Q: What does r2SCAN+U give for CuCoTeO6 (space group Pc, No. 7)?
A: The hole effective mass along [010] is 2.3 m₀, the m_h* (3° from a*) is 2.5 m₀ and the m* of holes at 3° from the c-axis is 2.8 m₀.

Q: What does r2SCAN+U give for YNi2PaO6 (space group P21/c)?
A: The cell volume per atom is 12.7 Å^3/atom.

Q: What does HSE06 give for Sr2B5O9(OH)·H2O (space group P1, No. 1)?
A: The theoretical smallest direct band-gap energy E_g,dir is 7.00 eV and the theoretical band gap with SOC is 6.95 eV.

Task: estimate the r2SCAN result for TaNbIr2 (space group P4/mmm).
Answer: E_form -0.62 eV/atom